First-principles data

compound; case; theory; remark; result
post-abstraction complex for ReCl5 + H → ReCl4 + HCl (gas phase); S = 3/2; ωB97X-D3(BJ); -; "Re-Cl distance (bond that the reaction breaks) 2.58 Å; Re-Cl Mayer bond order (bond that the reaction breaks) 0.40; H-Cl distance (bond that the reaction forms) 1.29 Å; H-Cl Mayer bond order (bond that the reaction forms) 0.93"
gaseous ReCl3⁺; quartet, cation of: rhenium trichloride; ωB97X-D3(BJ); -; "Re-Cl distance (center to ligand) 2.154 Å; Cl-Re-Cl angle 120 degrees"
ligand-exchange intermediate for ReCl5(g) + AlH3(g) → ReHCl4(g) + AlH2Cl(g); triplet, with both the old and the new bonds, off the path; ωB97X-D3(BJ); -; "Re-Cl distance (bond that the reaction breaks) 2.48 Å; Re-Cl Mayer bond order (bond that the reaction breaks) 0.51; Al-H distance (bond that the reaction breaks) 1.79 Å; Al-H Mayer bond order (bond that the reaction breaks) 0.32; Re-H distance (bond that the reaction forms) 1.77 Å; Re-H Mayer bond order (bond that the reaction forms) 0.56"
gaseous ReCl; name: rhenium monochloride; ωB97X-D3(BJ); a ground state's spin is unsure; Re-Cl distance 2.198 Å